Computed values

Formula & System & Functional & Remark & Core-level C 1s binding-energy shift (relative to C bonded to 2 H, C and Al in gaseous AlEt2Cl) [eV] & Initial-state part of the C 1s shift (relative to C bonded to 2 H, C and Al in gaseous AlEt2Cl) [eV] & Final-state (screening) part of the C 1s shift (relative to C bonded to 2 H, C and Al in gaseous AlEt2Cl) [eV] \\
\hline
α-cristobalite SiO2 (101) with silanol number αOH = 4.9 nm⁻² (single silanols) & C atom (bonded to 2 H, C and Al; C-C 1.54 Å, C-Al 1.95 Å) of intact adsorbed AlEt2Cl, coverage = 0.61/nm2 & r2SCAN ΔSCF on r2SCAN+rVV10 geometries & not checked against measurements & -1.13 & -0.62 & -0.51 \\